Simulation summary

Calculations on Cr$_{i}$ in 4H-carborundum [P6$_3$mc, no. 186] (4H polytype, charge +1, 1 unpaired electron, no free-carrier scattering, averaged over directions) with HSE06 (partly with r²SCAN force constants) + T-matrix and Boltzmann transport (remark: the same calculation in r2SCAN missed its lab check on dopants that give free carriers; the defect's scattering is probably a little low; leaves out scattering by the defect's spin or reorientation) yield a k$_L$ (300 K, defect conc. 1e17 cm⁻³) of 471 W/(m K), a lattice thermal conductivity κ$_L$ (300 K, 1e18 defects/cm³) of 464 W/(m K), a κ$_{ph}$ (T = 300 K, n$_{def}$ = 1 × 10¹⁹ cm⁻³) of 412 W/(m K), a lattice thermal conductivity at 300 K for a defect concentration of 1 × 10²⁰ cm⁻³ of 242 W/(m K) and a κ$_L$ at 300 K with 1 × 10²¹ defects/cm³ of 94.8 W/(m K).

With r²SCAN on HSE06 geometries, we obtain for the Mg$_{B}$-O$_{N}$ associate in hexagonal boron nitride (at the measured lattice, charge +1, spin 1/2, about Cs symmetry, nucleus: B with 3 N at 1.42 to 1.45 Å, 1.42 Å from the atom with the most spin, mean of 2 alike) a ¹¹B quadrupolar coupling constant C$_Q$ of 3.80 MHz and a Voronoi spin population of the atom of -0.001 electrons.

Calculations on a substrate-free layer, 3.89 nm thick, parallel to the (010) plane of hafnium disilicide [Cmcm, no. 63] (26 atomic layers, both faces Si-terminated and cut 2.10 Å above the next Hf layer) with r²SCAN (remark: this method missed its lab check on elements' work functions) yield a WF of 5.34 eV.

With HSE, we obtain for the Sr$_{Hf}$-W$_{Hf}$ associate in monoclinic hafnium(IV) oxide [P2$_1$/c, no. 14] (charge -2, spin 1, about C1 symmetry, nucleus: Hf with 7 O at 2.04 to 2.24 Å, 3.53 Å from the atom with the most spin) (remark: hardly checked against measurements for such a metal; the isotropic part lacks core polarization) a hafnium-177 hyperfine interaction tensor eigenvalue closest to zero of 3.96 MHz, a hafnium-177 hyperfine interaction tensor eigenvalue with the middle absolute value of 4.33 MHz and a ¹⁷⁷Hf principal hyperfine coupling constant (largest in magnitude) of 4.78 MHz.